antipolar Pbca Hf0.5Zr0.5O2 (201) slab in vacuum (7 cation layers), hkl relative to a 10.0 Å × 5.2 Å × 5.1 Å cell, alternating Hf and Zr cation planes, unpassivated by r²SCAN+rVV10 (remark: not checked against measurements) -> ⟨q_Bader⟩ of cations in cation layer 7 (numbered from the higher-E_vac side) 2.59 e
a free-standing (011) film of 8 cation layers cut from polar orthorhombic (Pca21) HfO2, polar axis c, with 4 H2O taken up on each face per 37 Å² cell by r²SCAN+rVV10 (remark: not checked against measurements) -> average net cation charge from Bader analysis in cation layer 7, counted from the face with positive bound charge 2.66 e, average net cation charge from Bader analysis in cation layer 8, counted from the face with positive bound charge 2.68 e
isolated slab with 8 metal-atom layers built from bulk ferroelectric Pca21 ZrO2 in the (011) orientation, polar axis along c, 3 HCl adsorbed on each surface per 38 Å² cell by r²SCAN+rVV10 (remark: not checked against measurements; it may have no barrier to the lower form; only metastable) -> average net cation charge from Bader analysis in cation layer 7, counted from the face with positive bound charge 2.70 e, average net cation charge from Bader analysis in cation layer 8, counted from the face with positive bound charge 2.63 e